Calculated properties

Formula	Space group	System	Method	Remark	Result
Zn_6 cluster on 1L-WS2	-	unreacted with the surface	DFT-PBEsol	the same calculation in r2SCAN+rVV10 missed its lab check; a larger cell may hold a lower, longer shape	energy of the heaped or upright form less the flat-lying form 0.24 eV
ordered In0.25Al0.75P	#215	Au dopant on an Al site, atomically ordered alloy	r²SCAN with HSE06 band edges	spin-orbit coupling matters here, and is left out; less sure for a partly filled d or f shell; a charge may not be stable; the host's gap may be too narrow	transition level above valence band (+2/+1) 0.08 eV; transition level below conduction band (+2/+1) 2.33 eV
freestanding Hf0.5Zr0.5O2 membrane with (001) faces and 6 cation layers, derived from the monoclinic P21/c polymorph	-	Hf and Zr on alternating planes, 2×1 lateral cell, bare faces, 1 Mg_Hf + 1 V_O in each 53 Å² cell, dopants in the outermost cation plane of the face that had the lower vacuum level prior to doping	LDA on r²SCAN+rVV10 geometries	not checked against measurements	solution energy (taking up rock-salt MgO and giving off monoclinic HfO2) -0.322 eV per Mg; change on doping in the vacuum-level step (face with the higher vacuum level before doping minus face with the lower vacuum level before doping) 0.57 eV
a 2-atom Fe cluster on bare β-Si3N4(0001)	-	lowest form found, unreacted with the surface	HSE06+D3(BJ)//r²SCAN+rVV10	the same calculation in r2SCAN+rVV10 missed its lab check; the surface is metastable, as it has a lower form	binding energy per atom against isolated adatoms (positive if bound) -0.36 eV; energy to detach one atom as an isolated adatom -0.71 eV; binding energy per atom against free atoms (positive if bound) 4.01 eV
an extra Mn atom in organosilicate glass (SiCOH) with two methyl groups to three Si	-	charge +1, mean over cells	r²SCAN+rVV10 on r²SCAN geometries	not checked against measurements; the glass is a bond-switching model	barrier to migrate 10 Å from its lowest site 0.80 eV
3C-SiC (F-43m) with B on 1.56% of the Si sites (7.6×10²⁰ cm⁻³)	-	periodic array of neutral dopants, at the undoped r2SCAN lattice, no spin-orbit coupling	TASK on r²SCAN geometries	the same calculation in HSE06 missed its lab check	calculated change in the band gap on doping (between the host-like band edges) -0.037 eV
monoclinic ZrO2	P21/c	Sc on Zr's site next to Ta on Zr's site, charge +1, spin 1/2, about C1 symmetry, nucleus: O with 1 Sc at 2.14 Å and 2 Zr at 2.20 to 2.26 Å, with the most spin	DD-PBE0 on HSE06 geometries	-	isotropic ¹⁷O hyperfine coupling a -39.9 MHz; axial ¹⁷O hyperfine coupling b (A∥ = a + 2b) -120 MHz; quadrupole coupling eQVzz/h of ¹⁷O -14.3 MHz; net spin on the atom (in its Voronoi cell) 0.814 electrons
Mo	#229	ordered alloy formed by replacing 1 out of every 16 Mo atoms with Os, charge-neutral Mo15Os cell with Pm-3m symmetry, uniaxial tensile loading along [100], all other stress components relaxed to zero	DFT (r2SCAN)	-	transverse strain (along [010], at 12.5% tensile strain) -3.5 %; transverse strain (along [010], at 13.8% tensile strain) -4.0 %; transverse strain (along [010], at 15% tensile strain) -4.6 %